Computed values

amorphous HfO2 with 6.7 OH per nm², band of the bend of OH bonded to two Hf (the 4th highest in wavenumber of 5 such; one mode per cell) at the reacting site after the step O-H* + O-HfCl3* → (O)2HfCl2* + HCl (earlier: HfCl4 binds at O-H and loses Cl as HCl), 1.2 nm² cell
functional: DFT (PBEsol)
remark: not checked against measurements; one small patch, and a learned potential made the glass; the product may have lower forms
infrared intensity (per cell, field normal to the surface): 7.6 km/mol

hydroxylated (101) face of α-cristobalite SiO$_{2}$ with 4.9 OH nm⁻² present as single silanols, band of the bend of OH bonded to Si (the lower in wavenumber of 2 such; one mode per cell) at the reacting site before the step O-Ru(C5H5)* + H2O → O-Ru(OH)* + CpH (earlier: RuCp2 binds at O-H and loses Cp as CpH), 1.6 nm² surface cell
functional: rev-vdW-DF2
remark: not checked against measurements
infrared intensity (per cell, field normal to the surface): 150 km/mol